DFT results

Calculations on GeCO4 in P1 with HSE06@PBE yield a calculated E$_{gap}$ of 6.1 eV.

Measurements on YN (Fm-3m) find a band gap of 1.5 eV. With HSE06@PBE, we obtain for rock-salt yttrium nitride in Fm-3m, cubic a calculated E$_{gap}$ of 1.2 eV.